DFT results

1. monoclinic HfO<sub>2</sub>, Ti-for-Hf substitution (Ti<sub>Hf</sub>), μ<sub>tot</sub>(q = -1) = 1 μB, μ<sub>tot</sub>(q = -2) = 2 μB: HSE06 hybrid DFT (remark: such energies were too low in their lab check) vertical photoionization energy for electron emission from charge state -2 1.32 eV